Calculated properties

Compound; Case; Theory; Remark; Result
Ge–Se pair (neutral atoms, isolated); lowest state identified, atoms colliding head-on, vs. initial relative kinetic energy; scalar-relativistic CCSD(T); not checked against measurements; "distance of closest approach r0 at E = 1 eV 1.644 Å; distance of closest approach r0 at E = 3 eV 1.593 Å; distance of closest approach r0 at E = 10 eV 1.470 Å; distance of closest approach r0 at E = 30 eV 1.284 Å; distance of closest approach r0 at E = 100 eV 1.029 Å; distance of closest approach r0 at E = 300 eV 0.808 Å"
Cd–Tl pair (neutral atoms, isolated); lowest state identified, atoms colliding head-on, vs. initial relative kinetic energy; scalar-relativistic LDA; "not checked against measurements; lacks spin-orbit coupling, which matters here"; "distance of closest approach r0 at E = 1 eV 2.220 Å; distance of closest approach r0 at E = 3 eV 2.052 Å; distance of closest approach r0 at E = 10 eV 1.809 Å; distance of closest approach r0 at E = 30 eV 1.561 Å; distance of closest approach r0 at E = 100 eV 1.279 Å"
Ni–Tc pair (neutral atoms, isolated); lowest state identified, atoms colliding head-on, vs. initial relative kinetic energy; scalar-relativistic MP2; "not checked against measurements; less sure, as one determinant describes the pair poorly"; "distance of closest approach r0 at E = 100 eV 1.015 Å; distance of closest approach r0 at E = 300 eV 0.805 Å"
Hf–Ta pair (neutral atoms, isolated); lowest state identified, atoms colliding head-on, vs. initial relative kinetic energy; scalar-relativistic PBE0; not checked against measurements; "distance of closest approach r0 at E = 300 eV 0.969 Å; distance of closest approach r0 at E = 1000 eV 0.749 Å; distance of closest approach r0 at E = 3000 eV 0.572 Å"
Zn–Hf pair (neutral atoms, isolated); lowest state identified, atoms colliding head-on, vs. initial relative kinetic energy; scalar-relativistic PBE0; not checked against measurements; "distance of closest approach r0 at E = 300 eV 0.866 Å; distance of closest approach r0 at E = 1000 eV 0.652 Å; distance of closest approach r0 at E = 3000 eV 0.4763 Å"
Ti–Tc pair (neutral atoms, isolated); lowest state identified, atoms colliding head-on, vs. initial relative kinetic energy; scalar-relativistic CCSD(T); not checked against measurements; "distance of closest approach r0 at E = 30 eV 1.207 Å; distance of closest approach r0 at E = 100 eV 0.997 Å; distance of closest approach r0 at E = 1000 eV 0.584 Å; distance of closest approach r0 at E = 3000 eV 0.4019 Å"
Rh–I pair (neutral atoms, isolated); lowest state identified, atoms colliding head-on, vs. initial relative kinetic energy; scalar-relativistic PBE0; not checked against measurements; "distance of closest approach r0 at E = 1 eV 1.937 Å; distance of closest approach r0 at E = 3 eV 1.856 Å; distance of closest approach r0 at E = 10 eV 1.692 Å; distance of closest approach r0 at E = 30 eV 1.484 Å; distance of closest approach r0 at E = 100 eV 1.224 Å; distance of closest approach r0 at E = 300 eV 0.975 Å"
Ti–Sr pair (neutral atoms, isolated); lowest state identified, atoms colliding head-on, vs. initial relative kinetic energy; scalar-relativistic r2SCAN; "not checked against measurements; r2SCAN's free Ti atom has a configuration that isn't the lowest in CCSD(T)"; "distance of closest approach r0 at E = 1 eV 2.123 Å; distance of closest approach r0 at E = 3 eV 1.905 Å; distance of closest approach r0 at E = 10 eV 1.620 Å; distance of closest approach r0 at E = 30 eV 1.353 Å; distance of closest approach r0 at E = 100 eV 1.060 Å; distance of closest approach r0 at E = 300 eV 0.813 Å"
As–Bi pair (neutral atoms, isolated); lowest state identified, atoms colliding head-on, vs. initial relative kinetic energy; scalar-relativistic Hartree-Fock; "not checked against measurements; lacks spin-orbit coupling, which matters here"; "distance of closest approach r0 at E = 1 eV 2.113 Å; distance of closest approach r0 at E = 3 eV 1.970 Å; distance of closest approach r0 at E = 10 eV 1.742 Å; distance of closest approach r0 at E = 30 eV 1.494 Å; distance of closest approach r0 at E = 100 eV 1.201 Å"
Zn–Sn pair (neutral atoms, isolated); lowest state identified, atoms colliding head-on, vs. initial relative kinetic energy; scalar-relativistic Hartree-Fock; not checked against measurements; "distance of closest approach r0 at E = 1000 eV 0.632 Å; distance of closest approach r0 at E = 3000 eV 0.4557 Å"
Be–In pair (neutral atoms, isolated); lowest state identified, atoms colliding head-on, vs. initial relative kinetic energy; scalar-relativistic LDA; not checked against measurements; "distance of closest approach r0 at E = 1000 eV 0.3653 Å; distance of closest approach r0 at E = 3000 eV 0.2277 Å"
O–Ge pair (neutral atoms, isolated); lowest state identified, atoms colliding head-on, vs. initial relative kinetic energy; scalar-relativistic Hartree-Fock; not checked against measurements; "distance of closest approach r0 at E = 1000 eV 0.3988 Å; distance of closest approach r0 at E = 3000 eV 0.255 Å"
an isolated pair of neutral Ge and Pt atoms; lowest electronic state found, head-on collision, by centre-of-mass energy; scalar-relativistic ωB97M-V; "not checked against measurements; lacks spin-orbit coupling, which matters here"; "distance of closest approach r0 at E = 1 eV 1.714 Å; distance of closest approach r0 at E = 3 eV 1.664 Å; distance of closest approach r0 at E = 10 eV 1.546 Å; distance of closest approach r0 at E = 30 eV 1.375 Å; distance of closest approach r0 at E = 100 eV 1.141 Å; distance of closest approach r0 at E = 300 eV 0.908 Å"
Cr–I pair (neutral atoms, isolated); lowest state identified, atoms colliding head-on, vs. initial relative kinetic energy; scalar-relativistic MP2; not checked against measurements; distance of closest approach r0 at E = 1000 eV 0.617 Å
an isolated pair of neutral Ge and Mo atoms; lowest electronic state found, head-on collision, by centre-of-mass energy; scalar-relativistic Hartree-Fock; not checked against measurements; "distance of closest approach r0 at E = 1 eV 2.130 Å; distance of closest approach r0 at E = 3 eV 1.933 Å; distance of closest approach r0 at E = 10 eV 1.660 Å; distance of closest approach r0 at E = 30 eV 1.398 Å; distance of closest approach r0 at E = 100 eV 1.109 Å; distance of closest approach r0 at E = 300 eV 0.850 Å"
Ru–Sn pair (neutral atoms, isolated); lowest state identified, atoms colliding head-on, vs. initial relative kinetic energy; scalar-relativistic LDA; not checked against measurements; "distance of closest approach r0 at E = 1 eV 1.849 Å; distance of closest approach r0 at E = 3 eV 1.790 Å; distance of closest approach r0 at E = 10 eV 1.655 Å; distance of closest approach r0 at E = 30 eV 1.460 Å; distance of closest approach r0 at E = 100 eV 1.200 Å; distance of closest approach r0 at E = 300 eV 0.948 Å"
an isolated pair of neutral Zr and Sn atoms; lowest electronic state found, head-on collision, by centre-of-mass energy; scalar-relativistic CCSD(T); not checked against measurements; "distance of closest approach r0 at E = 1 eV 2.088 Å; distance of closest approach r0 at E = 30 eV 1.521 Å; distance of closest approach r0 at E = 100 eV 1.214 Å; distance of closest approach r0 at E = 300 eV 0.944 Å; distance of closest approach r0 at E = 1000 eV 0.699 Å"
He–Co pair (neutral atoms, isolated); lowest state identified, atoms colliding head-on, vs. initial relative kinetic energy; scalar-relativistic Hartree-Fock; not checked against measurements; "distance of closest approach r0 at E = 1000 eV 0.2206 Å; distance of closest approach r0 at E = 3000 eV 0.1199 Å"
Kr–Pb pair (neutral atoms, isolated); lowest state identified, atoms colliding head-on, vs. initial relative kinetic energy; scalar-relativistic LDA; "not checked against measurements; lacks spin-orbit coupling, which matters here"; "distance of closest approach r0 at E = 1 eV 2.374 Å; distance of closest approach r0 at E = 3 eV 2.151 Å; distance of closest approach r0 at E = 10 eV 1.853 Å; distance of closest approach r0 at E = 30 eV 1.559 Å; distance of closest approach r0 at E = 100 eV 1.238 Å"
C–Nb pair (neutral atoms, isolated); lowest state identified, atoms colliding head-on, vs. initial relative kinetic energy; scalar-relativistic r2SCAN; not checked against measurements; "distance of closest approach r0 at E = 1000 eV 0.3987 Å; distance of closest approach r0 at E = 3000 eV 0.254 Å"
Li–Ge pair (neutral atoms, isolated); lowest state identified, atoms colliding head-on, vs. initial relative kinetic energy; scalar-relativistic r2SCAN; not checked against measurements; "distance of closest approach r0 at E = 1 eV 1.633 Å; distance of closest approach r0 at E = 3 eV 1.492 Å; distance of closest approach r0 at E = 10 eV 1.196 Å; distance of closest approach r0 at E = 30 eV 0.908 Å; distance of closest approach r0 at E = 100 eV 0.653 Å; distance of closest approach r0 at E = 300 eV 0.4498 Å"
Mg–Tc pair (neutral atoms, isolated); lowest state identified, atoms colliding head-on, vs. initial relative kinetic energy; scalar-relativistic LDA; not checked against measurements; "distance of closest approach r0 at E = 1000 eV 0.502 Å; distance of closest approach r0 at E = 3000 eV 0.3316 Å"
Mn–Tc pair (neutral atoms, isolated); lowest state identified, atoms colliding head-on, vs. initial relative kinetic energy; scalar-relativistic Hartree-Fock; not checked against measurements; "distance of closest approach r0 at E = 10 eV 1.649 Å; distance of closest approach r0 at E = 30 eV 1.285 Å; distance of closest approach r0 at E = 100 eV 1.013 Å; distance of closest approach r0 at E = 300 eV 0.799 Å; distance of closest approach r0 at E = 1000 eV 0.597 Å; distance of closest approach r0 at E = 3000 eV 0.4151 Å"
an isolated pair of neutral H and Pb atoms; lowest electronic state found, head-on collision, by centre-of-mass energy; scalar-relativistic MP2; "not checked against measurements; lacks spin-orbit coupling, which matters here"; "distance of closest approach r0 at E = 1 eV 1.285 Å; distance of closest approach r0 at E = 3 eV 1.195 Å; distance of closest approach r0 at E = 10 eV 1.019 Å; distance of closest approach r0 at E = 30 eV 0.803 Å; distance of closest approach r0 at E = 100 eV 0.567 Å"